Calculated properties

Within DFT (r2SCAN), an In atom (bonded to 5 O; to 6 O without the defect; 2.21 Å from the defect) at an O vacancy (charge 0; the missing O was bonded to 2 In and 2 Zn; nearest metals In at 1.6 Å, Zn at 1.9 Å, In at 2.2 Å, Zn at 2.7 Å and In at 3.8 Å) in indium zinc oxide (amorphous, 5 In per 1 Zn) (remark: such values missed their lab check, which had only other elements; a learned potential made the glass; it may ionize in a larger cell; the sign means little, as η is near 1) is found to have a ¹¹⁵In NQCC (C_Q) of 222 MHz and a η (EFG) of 0.97.
Within r²SCAN with semicore states, an In atom (bonded to 5 O at 2.10 to 2.35 Å) in a-In–Ga–Zn–O with cation ratio In:Ga:Zn = 5:1:6 (pristine structure from quench run 7) (remark: such values missed their lab check, which had only other elements; a learned potential made the glass) is found to have a ¹¹⁵In NQCC (C_Q) of -238 MHz.
An In atom (bonded to 4 O; 3.77 Å from the defect) at an O vacancy with one H 2.2 Å away (charge -1; as H on metal; the missing O was bonded to 1 In and 3 Zn; the metals nearest to the vacant site are Zn at 1.5 Å, In at 1.9 Å, Zn at 2.4 Å, Zn at 2.5 Å and Zn at 3.7 Å) in a-In–Ga–Zn–O with cation ratio In:Ga:Zn = 2:1:2 was studied in DFT (r2SCAN) (remark: such values missed their lab check, which had only other elements; a learned potential made the glass; metals trap two of the electrons, and in HSE06 such forms are almost never as stable as charge +1), where its ¹¹⁵In NQCC (C_Q) equals -244 MHz and its η (EFG) equals 0.54.
An In atom (bonded to 5 O; to 6 O without the defect; 2.45 Å from the defect) at an O vacancy holding two H (charge 0; as two H on metals; the missing O was bonded to 3 In and 1 Ga; nearest metals In at 2.1 Å, Ga at 2.2 Å, In at 2.3 Å, In at 2.4 Å and In at 3.3 Å) in indium gallium oxide (amorphous, 3 In per 1 Ga) was studied in DFT (r2SCAN) (remark: such values missed their lab check, which had only other elements; a learned potential made the glass), where its ¹¹⁵In NQCC (C_Q) equals -236 MHz and its η (EFG) equals 0.65.
Within LAK on r²SCAN geometries, an In atom (bonded to 6 O; 2.69 Å from the defect) at interstitial H (charge -1; as a hydroxyl; nearest metals Ga at 2.4 Å, Ga at 2.7 Å, In at 2.7 Å, Ga at 2.8 Å and In at 3.2 Å) in amorphous In-Ga oxide (In:Ga = 1:5) (remark: such values missed their lab check, which had only other elements; a learned potential made the glass; it may ionize in a larger cell; metals trap two of the electrons, and in HSE06 such forms are almost never as stable as charge +1) is found to have a ¹¹⁵In NQCC (C_Q) of 198 MHz.
Within DFT (r2SCAN), an In atom (bonded to 5 O; 3.48 Å from the defect) at an O vacancy holding two H (charge 0; as two H on metals; the missing O was bonded to 2 In and 1 Ga; nearest metals In at 1.8 Å, Ga at 2.0 Å, In at 2.9 Å, Zn at 3.1 Å and In at 3.3 Å) in a-In–Ga–Zn–O with cation ratio In:Ga:Zn = 3:1:1 (remark: such values missed their lab check, which had only other elements; a learned potential made the glass; includes a lasting rearrangement of the glass) is found to have a ¹¹⁵In NQCC (C_Q) of -208 MHz and a η (EFG) of 0.72.
Within HSE06 on r²SCAN geometries, an In atom (bonded to 4 O; to 5 O without the defect; 2.34 Å from the defect) at an O vacancy (charge +2; the missing O was bonded to 3 In; nearest metals In at 2.3 Å, In at 2.3 Å, In at 2.4 Å, Zn at 3.1 Å and In at 3.6 Å) in indium zinc oxide (amorphous, 2 In per 1 Zn) (remark: such values missed their lab check, which had only other elements; a learned potential made the glass) is found to have a ¹¹⁵In NQCC (C_Q) of 254 MHz.
An In atom (bonded to 6 O; 3.68 Å from the defect) at interstitial H (charge -1; as H on metal; nearest metals Ga at 1.5 Å, Ga at 2.6 Å, Ga at 2.8 Å, Ga at 3.4 Å and Zn at 3.4 Å) in a-In–Ga–Zn–O with cation ratio In:Ga:Zn = 1:2:1 was studied in LAK on r²SCAN geometries (remark: such values missed their lab check, which had only other elements; a learned potential made the glass; usually not the lowest form at this charge; includes a lasting rearrangement of the glass), where its ¹¹⁵In NQCC (C_Q) equals 191 MHz.
Within LAK on r²SCAN geometries, an In atom (bonded to 6 O; 3.23 Å from the defect) at an O vacancy holding one H (charge +1; as H on metal; the missing O was bonded to 3 In and 1 Zn; nearest metals In at 2.2 Å, In at 2.3 Å, Zn at 2.5 Å, In at 2.6 Å and Ga at 3.3 Å) in amorphous In-Ga-Zn oxide (In:Ga:Zn = 4:1:1) (remark: such values missed their lab check, which had only other elements; a learned potential made the glass) is found to have a ¹¹⁵In NQCC (C_Q) of 244 MHz.
Within DFT (r2SCAN), an In atom (with a share of the trapped electrons; neighbours O at 2.12, 2.15, 2.21 and 2.23 Å; nearest metal In at 2.74 Å; 3.24 Å from the defect) at interstitial H (charge -1; as a hydroxyl; nearest metals Ga at 2.3 Å, Zn at 2.5 Å, Zn at 3.0 Å, In at 3.2 Å and Zn at 3.4 Å) in amorphous In-Ga-Zn oxide (In:Ga:Zn = 1:3:2) (remark: such values missed their lab check, which had only other elements; a learned potential made the glass; metals trap two of the electrons, and in HSE06 such forms are almost never as stable as charge +1; the sign means little, as η is near 1) is found to have a ¹¹⁵In NQCC (C_Q) of 106 MHz and a η (EFG) of 1.
Within r²SCAN with semicore states, an In atom (bonded to 5 O at 2.10 to 2.20 Å) in indium zinc oxide (amorphous, 1 In per 2 Zn) (pristine structure from quench run 6) (remark: such values missed their lab check, which had only other elements; a learned potential made the glass; the sign means little, as η is near 1) is found to have a ¹¹⁵In NQCC (C_Q) of -108 MHz.
Within HSE06 on r²SCAN geometries, an In atom (bonded to 6 O; 2.68 Å from the defect) at interstitial H (charge +1; as a hydroxyl; nearest metals In at 2.7 Å, In at 2.7 Å, In at 2.7 Å, In at 3.2 Å and In at 3.8 Å) in In$_2$O$_3$ with an amorphous structure (remark: such values missed their lab check, which had only other elements; a learned potential made the glass; the structure isn't a minimum in HSE06) is found to have a ¹¹⁵In NQCC (C_Q) of 256 MHz.
An In atom (bonded to 6 O at 2.11 to 2.37 Å) in a-In–Ga–Zn–O with cation ratio In:Ga:Zn = 3:2:1 (pristine structure from quench run 6) was studied in r²SCAN with semicore states (remark: such values missed their lab check, which had only other elements; a learned potential made the glass), where its ¹¹⁵In NQCC (C_Q) equals 219 MHz.
An In atom (with a share of the trapped electrons; neighbours O at 2.11, 2.21, 2.27 and 2.59 Å; H at 2.08 Å; nearest metal In at 2.84 Å; 1.55 Å from the defect) at an O vacancy holding one H (charge -1; as H on metal; the missing O was bonded to 2 In and 1 Zn; nearest metals In at 1.5 Å, In at 1.8 Å, Zn at 2.1 Å, Ga at 3.3 Å and Zn at 3.5 Å) in underdense amorphous InGaZnO$_4$ of density 5.24 g/cm³ was studied in HSE06 on r²SCAN geometries (remark: such values missed their lab check, which had only other elements; a learned potential made the glass; it may ionize in a larger cell; metals trap two of the electrons, and in HSE06 such forms are almost never as stable as charge +1), where its ¹¹⁵In NQCC (C_Q) equals 215 MHz and its η (EFG) equals 0.19.
Within r²SCAN with semicore states, an In atom (bonded to 5 O at 2.09 to 2.32 Å) in indium zinc oxide (amorphous, 1 In per 1 Zn) (pristine structure from quench run 5) (remark: such values missed their lab check, which had only other elements; a learned potential made the glass) is found to have a ¹¹⁵In NQCC (C_Q) of -222 MHz.
Within DFT (r2SCAN), an In atom (with a share of the trapped electrons; neighbours O at 2.07, 2.17, 2.48 and 2.62 Å; nearest metal In at 2.73 Å; 2.67 Å from the defect) at interstitial H (charge -1; as a hydroxyl; nearest metals Ga at 2.4 Å, Ga at 2.6 Å, Ga at 2.6 Å, In at 2.7 Å and In at 3.4 Å) in indium gallium oxide (amorphous, 1 In per 1 Ga) (remark: such values missed their lab check, which had only other elements; a learned potential made the glass; metals trap two of the electrons, and in HSE06 such forms are almost never as stable as charge +1) is found to have a ¹¹⁵In NQCC (C_Q) of -474 MHz and a η (EFG) of 0.68.
An In atom (bonded to 6 O; 3.14 Å from the defect) at interstitial H (charge +1; as a hydroxyl; nearest metals Ga at 2.5 Å, In at 2.7 Å, In at 2.8 Å, Ga at 3.1 Å and In at 3.1 Å) in indium gallium oxide (amorphous, 2 In per 1 Ga) was studied in DFT (r2SCAN) (remark: such values missed their lab check, which had only other elements; a learned potential made the glass; includes a lasting rearrangement of the glass), where its ¹¹⁵In NQCC (C_Q) equals 316 MHz and its η (EFG) equals 0.15.
Within HSE06 on r²SCAN geometries, an In atom (bonded to 5 O; 3.01 Å from the defect) at an O vacancy holding one H (charge -1; as H on metal; the missing O was bonded to 3 In and 1 Ga; nearest metals In at 1.8 Å, Ga at 1.9 Å, In at 2.4 Å, In at 2.8 Å and In at 3.4 Å) in a-In–Ga–Zn–O with cation ratio In:Ga:Zn = 10:1:1 (remark: such values missed their lab check, which had only other elements; a learned potential made the glass; it may ionize in a larger cell; metals trap two of the electrons, and in HSE06 such forms are almost never as stable as charge +1) is found to have a ¹¹⁵In NQCC (C_Q) of -174 MHz.
Within LAK on r²SCAN geometries, an In atom (bonded to 5 O; 3.95 Å from the defect) at an O vacancy (charge 0; the missing O was bonded to 1 In and 2 Ga; nearest metals Ga at 1.7 Å, Ga at 1.8 Å, In at 2.6 Å, In at 3.2 Å and Zn at 3.5 Å) in amorphous In-Ga-Zn oxide (In:Ga:Zn = 2:3:1) (remark: such values missed their lab check, which had only other elements; a learned potential made the glass) is found to have a ¹¹⁵In NQCC (C_Q) of -246 MHz.
Within DFT (r2SCAN), an In atom (bonded to 6 O; to 5 O without the defect; 3.56 Å from the defect) at interstitial H (charge -1; as a hydroxyl; nearest metals Ga at 2.3 Å, In at 2.5 Å, In at 2.5 Å, In at 2.8 Å and Ga at 3.1 Å) in indium gallium oxide (amorphous, 1 In per 2 Ga) (remark: such values missed their lab check, which had only other elements; a learned potential made the glass; metals trap two of the electrons, and in HSE06 such forms are almost never as stable as charge +1; includes a lasting rearrangement of the glass) is found to have a ¹¹⁵In NQCC (C_Q) of 103 MHz and a η (EFG) of 0.53.
Within LAK on r²SCAN geometries, an In atom (bonded to 5 O; 2.84 Å from the defect) at an O vacancy with one H 4.0 Å away (charge -1; as H on metal; the missing O was bonded to 2 In and 2 Zn; the metals nearest to the vacant site are In at 1.3 Å, In at 1.7 Å, In at 2.8 Å, Zn at 3.8 Å and Ga at 3.8 Å) in a-In–Ga–Zn–O with cation ratio In:Ga:Zn = 3:1:2 (remark: such values missed their lab check, which had only other elements; a learned potential made the glass; metals trap two of the electrons, and in HSE06 such forms are almost never as stable as charge +1) is found to have a ¹¹⁵In NQCC (C_Q) of 431 MHz.